[DFT (r2SCAN)] tetragonal Cu1 Fe1 Pt2 (114) (I4/mmm, no. 139): E_surf = 2.16 J m⁻²
[DFT (r2SCAN)] orthorhombic Se1 Si2 (Pmmn, no. 59), neutral V(Se), under selenium-rich conditions: E_f = 2.29 eV